Computed values

When rhombohedral calcium molybdenum oxide Ca$_{3}$MoO$_{6}$ (R$\bar{3}$) is calculated with r2SCAN meta-GGA, the G-modulus is 52 GPa and the elastic modulus is 135 GPa.
We ran r2SCAN meta-GGA on ZrTe4 (P21/m) and found that its G-modulus is 12 GPa and its elastic modulus is 29 GPa.
We ran r2SCAN meta-GGA on monoclinic Sc$_{3}$Se$_{2}$S$_{2}$ (C2/m) and found that its G-modulus is 47 GPa and its elastic modulus is 114 GPa.
We ran r²SCAN+rVV10 on tetragonal strontium copper oxide Sr$_{2}$CuO$_{4}$ (I4/mmm) and found that its G-modulus is 69 GPa and its elastic modulus is 176 GPa.
We ran r2SCAN meta-GGA on monoclinic AlPO$_{4}$ (P2$_{1}$) and found that its G-modulus is 20 GPa and its elastic modulus is 44 GPa. In experiments on AlPO4 (berlinite, P3121), the shear modulus is 33 GPa (single crystal, 298 K, isotropic average).
When rhombohedral Bi$_{4}$TeSe$_{2}$ (R$\bar{3}$m) is calculated with r²SCAN+D4, the G-modulus is 19 GPa and the elastic modulus is 49 GPa.
When monoclinic cesium gallium selenide Cs$_{3}$GaSe$_{3}$ (P2$_{1}$/c) is calculated with r²SCAN+rVV10, the G-modulus is 7 GPa and the elastic modulus is 19 GPa.
When orthorhombic yttrium copper germanide Y$_{2}$CuGe (Amm2) is calculated with r²SCAN+rVV10, the G-modulus is 51 GPa and the elastic modulus is 126 GPa.
We ran r2SCAN meta-GGA on tetragonal barium gold gallium germanide BaAuGa$_{2}$Ge (I4mm) and found that its G-modulus is 29 GPa and its elastic modulus is 75 GPa.
When trigonal Rh-Sn compound Rh$_{3}$Sn$_{2}$ (P$\bar{3}$m1) is calculated with r2SCAN meta-GGA, the G-modulus is 49 GPa and the elastic modulus is 134 GPa.
When Y3Te2 (R-3m) is calculated with r2SCAN meta-GGA, the G-modulus is 30 GPa and the elastic modulus is 76 GPa.
We ran r²SCAN+rVV10 on triclinic barium vanadium nitride Ba$_{4}$VN$_{4}$ (P$\bar{1}$) and found that its G-modulus is 18 GPa and its elastic modulus is 46 GPa.